First-principles data

- oxygen-deficient Al-doped rutile TiO2 (2 Ti-site Al and 1 O vacancy in 16 f.u.), (100) epilayer, +2% biaxial strain, most stable atomic arrangement identified, sp. gr. P1, crystallographic axes of ideal rutile: DFT (LDA) (remark: not checked against measurements; the rutile cell can't hold a distortion that may lower it; the cell is polar, so this may be a frozen ferroelectric's response; undoped rutile TiO2 comes out much too soft; includes local shifts around the defects) ionic polarization from formal charges 12.6 μC/cm²
- (001)-oriented SrTiO3/BaTiO3 perovskite superlattice, 3 and 1 cation planes in turn, stress-free, space group Pc, pseudocubic axes a ≤ b: DFT (LDA) (remark: not checked against measurements; the cell is polar, so this may be a frozen ferroelectric's response; its symmetry isn't settled; omits the quantum motion that keeps real SrTiO3 non-polar) ionic polarization from formal charges 9.2 μC/cm²
- rutile-phase TiO2 with 1 substitutional Si on the Ti sublattice per 8-formula-unit supercell, fully strained epitaxial (110) film on MoO2, monoclinic Cm phase, ideal rutile axes, a ≤ b: r2SCAN+rVV10 (remark: not checked against measurements; for one orientation of the dopants; the cell is polar, so this may be a frozen ferroelectric's response; undoped rutile TiO2 comes out much too soft; includes local shifts around the defects) ionic polarization from formal charges 3.1 μC/cm²
- La/Ga co-doped CaTiO3 perovskite (4 La replacing Ca and 4 Ga replacing Ti per 8 f.u.), one SQS supercell relaxed to zero stress, P1 symmetry, pseudocubic a ≤ b ≤ c: DFT (PBEsol) (remark: not checked against measurements; the perovskite cell's tilts and polarity may come from its cation order; the cell is polar, so this may be a frozen ferroelectric's response; includes local shifts around the defects) ionic polarization from formal charges 1.5 μC/cm²
- perovskite compound SrTiO3, coherently strained (111) film, biaxial ε_∥ = -0.5%, P-1 symmetry, referred to pseudocubic axes with c ≥ b ≥ a: r2SCAN+rVV10 (remark: not checked against measurements; functionals disagree on whether it's polar; its symmetry isn't settled; omits the quantum motion that keeps real SrTiO3 non-polar) ionic polarization from formal charges 0.0 μC/cm²
- Ca-doped SrTiO3 perovskite (4 Ca replacing Sr per 8 f.u.), one quasi-random cell, (001) film clamped to the lattice of SrRuO3, space group Pm, pseudocubic axes a ≤ b: DFT (LDA) (remark: not checked against measurements; the perovskite cell's tilts and polarity may come from its cation order; for one orientation of the dopants; the cell is polar, so this may be a frozen ferroelectric's response; omits the quantum motion that keeps real SrTiO3 non-polar; includes local shifts around the defects) ionic polarization from formal charges 29.8 μC/cm²
- Be/F co-substituted anatase TiO2 with 1 Be on the Ti sublattice and 2 F on the O sublattice per 16 f.u., lowest-energy configuration found, zero stress, space group P1, axes of the ideal anatase cell with a ≤ b: DFT (PBEsol) (remark: not checked against measurements; the cell is polar, so this may be a frozen ferroelectric's response; includes local shifts around the defects) ionic polarization from formal charges 4.5 μC/cm²
- TiO2 in the rutile structure with Al on 1 of the Ti sites and H on 1 of the interstitial sites in 8 formula units, film orientation: (101), in-plane lattice: clamped to IrO2, space group: P1, configuration: lowest in energy found, axes: ideal rutile cell: r2SCAN+rVV10 (remark: not checked against measurements; for one orientation of the dopants; the cell is polar, so this may be a frozen ferroelectric's response; undoped rutile TiO2 comes out much too soft; includes local shifts around the defects) ionic polarization from formal charges 9.0 μC/cm²
- oxygen-deficient Be-doped rutile TiO2 (1 Ti-site Be and 1 O vacancy in 12 f.u.), lowest-energy arrangement identified, zero stress, space group P1, ideal rutile cell setting with a ≤ b: DFT (LDA) (remark: not checked against measurements; the cell is polar, so this may be a frozen ferroelectric's response; undoped rutile TiO2 comes out much too soft; includes local shifts around the defects) ionic polarization from formal charges 11.4 μC/cm²
- Ca-doped BaZrO3 perovskite (4 Ca replacing Ba per 8 f.u.), single SQS cell, stress σ = 0, SG Pm, pseudocubic setting with a ≤ b ≤ c: DFT (LDA) (remark: not checked against measurements; the perovskite cell's tilts and polarity may come from its cation order; the cell is polar, so this may be a frozen ferroelectric's response; includes local shifts around the defects) ionic polarization from formal charges 8.5 μC/cm²
- Ba-doped SrTiO3 perovskite (6 Ba replacing Sr per 8 f.u.), unstressed Cm phase, single quasi-random configuration, pseudocubic frame with a ≤ b ≤ c: DFT (PBEsol) (remark: not checked against measurements; the cell is polar, so this may be a frozen ferroelectric's response; omits the quantum motion that keeps real SrTiO3 non-polar; includes local shifts around the defects) ionic polarization from formal charges 21.0 μC/cm²
- rutile-phase TiO2 with 1 substitutional Zr on the Ti sublattice per 8-formula-unit supercell, (110) film at -2% biaxial strain, space group Imm2, the ideal rutile cell's axes a ≤ b: DFT (LDA) (remark: not checked against measurements; for one orientation of the dopants; the cell is polar, so this may be a frozen ferroelectric's response; undoped rutile TiO2 comes out much too soft; includes local shifts around the defects) ionic polarization from formal charges 1.1 μC/cm²